First-principles data

Q: What does HSE give for the neutral tellurium self-interstitial in tetragonal La2AsTe (P4/mmm) (32-atom supercell, referenced to the pure elements) (remark: doubtful: it includes the strain energy of another functional's geometry)?
A: The defect formation enthalpy ΔH_f is 1.0 eV.

Task: estimate the PET-OMat-S (machine-learned potential) result for the neutral manganese self-interstitial in rhombohedral Na2CdMnCl6 (R3) (30-atom supercell, referenced to the pure elements).
Answer: defect formation enthalpy ΔH_f 1.6 eV

Task: estimate the rev-vdW-DF2 result for a neutral selenium vacancy (site 4 of 9) in triclinic Ta2Se9 (P-1) (Ta-rich limit, 44-atom supercell) (remark: doubtful: it includes the strain energy of another functional's geometry).
Answer: defect formation enthalpy ΔH_f 0.0 eV

Q: What does PET-MAD-S 1.6 (machine-learned potential) give for a neutral hafnium vacancy (site 3 of 3) in monoclinic Hf6VC7 (C2/m) (42-atom supercell, referenced to the pure elements)?
A: The defect formation enthalpy ΔH_f is 8.5 eV.